Computed values

Task: estimate the GAM result for InAg₂CuP₂O₈ (C2/m) (remark: doubtful: it includes the strain energy of another functional's geometry).
Answer: E_mix (ref. Ag₃InP₂O₈ and Cu₃InP₂O₈, both C2/m) -21.75 meV per atom